[PBEsol] diffusion of the Si vacancy along the coincidence interface of tetragonal MoSi2(110) with β-Si3N4(0001), matched at 3:1 surface cells, rotated by 29.9°, Si3N4 strained by 3.1% and 2.8% (remark: the same calculation in r2SCAN missed its lab check; an idealized interface): defect segregation energy, E_seg, from the MoSi2 bulk to the boundary (negative for attraction) = -0.07 eV
[RPBE] diffusion of the pair of substitutional Mn and a vacancy on Si sites along the (114)[1-10] symmetric tilt grain boundary in C11b MoSi2 (remark: not checked against measurements): defect segregation energy, E_seg, from the MoSi2 bulk to the boundary (negative for attraction) = -3.63 eV
[RPBE] diffusion of the Si vacancy along the coincidence interface of tetragonal MoSi2(110) with TiN(001), matched at 6:12 surface cells, rotated by 1.7°, TiN strained by 2.7% and -3.8% (remark: the same calculation in r2SCAN missed its lab check; an idealized interface): defect segregation energy, E_seg, from the MoSi2 bulk to the boundary (negative for attraction) = -1.32 eV
[rev-vdW-DF2] diffusion of the interstitial N along the coincidence interface of tetragonal MoSi2(110) with two sheets of graphene, matched at 4:13 surface cells, rotated by 13.9°, graphene strained by 2.1% and 1.8% (remark: the same calculation in r2SCAN missed its lab check; an idealized interface): defect segregation energy, E_seg, from the MoSi2 bulk to the boundary (negative for attraction) = -3.82 eV
[PBEsol] diffusion of the pair of substitutional Sb and a vacancy on Si sites along the coincidence interface of tetragonal MoSi2(110) with Si-terminated 3C-SiC(111), matched at 4:9 surface cells, rotated by 0.1°, SiC strained by -2% and -2.3% (remark: the same calculation in r2SCAN missed its lab check; an idealized interface): defect segregation energy, E_seg, from the MoSi2 bulk to the boundary (negative for attraction) = -1.03 eV